Computed values

[r2SCAN+rVV10] palladium chromium telluride (PdCr₃Te₈) (R-3m): states at the Fermi level per eV per atom of its element (Pd 4d) = 0.17, states at the Fermi level per eV per atom of its element (Cr 3d) = 0.25, states at the Fermi level per eV per atom of its element (Te 5s) = 0.008, states at the Fermi level per eV per atom of its element (Te 5p) = 0.44
[r²SCAN] YMgAu4Ga2 (R-3m): absorption of a small sphere in water (400 to 700 nm) = 20 μm²/μm³, absorption of a small sphere in water (700 to 1350 nm) = 2.4 μm²/μm³
[r2SCAN+rVV10] TlUTe2Cl (P21/m): volume = 36 Å³/atom
[r2SCAN+rVV10] Ca6Sb3P (P21/c): mean Bader charge (Ca) = 1.41 e, mean Bader charge (Sb) = -2.11 e, mean Bader charge (P) = -2.16 e
[HSE06] Ba3MgSb2O9 (P63/mmc): calculated least direct gap = 4.82 eV, calculated band gap with spin-orbit coupling = 4.82 eV, calculated least direct gap with spin-orbit coupling = 4.82 eV
[r²SCAN] rubidium lithium gallium oxide (Rb₂Li₃GaO₄) (Ibam): hole mass (along a) = 3.4 m_e, hole mass (along b) = 4.0 m_e, hole mass (along c) = 4.7 m_e
[r2SCAN+rVV10] potassium lithium protactinium sulfide (K₂LiPaS₄) (P2/m): calculated least direct gap = 1.94 eV, calculated band gap with spin-orbit coupling = 1.69 eV
[r2SCAN+U] potassium zinc molybdenum fluoride (KZnMoF₆) (Imma): mean spins with what they induce (Mo) = 3 μB
[r²SCAN] intermetallic Sc₃RuAu₂ (P4/mmm) (remark: metallic, and in good metals electrons carry most of the heat): bulk over shear modulus = 2.78, longitudinal sound speed = 4.44 km/s, transverse sound speed = 2.19 km/s, mean sound speed = 2.46 km/s, Debye temperature = 278 K, minimum lattice thermal conductivity = 0.71 W/(m K)
[HSE06] Cs2CeSnS4 (P2/m): calculated least direct gap = 0.91 eV, calculated band gap with spin-orbit coupling = 0.82 eV, calculated least direct gap with spin-orbit coupling = 0.82 eV
[r²SCAN] LiGeSe₂ (P-1): electron density of states mass = 0.48 m_e, effective density of conduction states at 300 K = 8.3e+18 per cm³, distance to the next conduction band = 0.54 eV, hole mass = 1.1 m_e, hole density of states mass = 2.3 m_e, effective density of valence states at 300 K = 8.7e+19 per cm³
[r2SCAN shifted to the HSE06 gap] sodium beryllate (Na₂BeO₂) (P2₁/c): refractive index at long wavelengths = 1.57, electronic permittivity = 2.45, refractive index at 589 nm = 1.59, birefringence at long wavelengths = 0.002, birefringence at 589 nm = 0.002, Abbe number = 37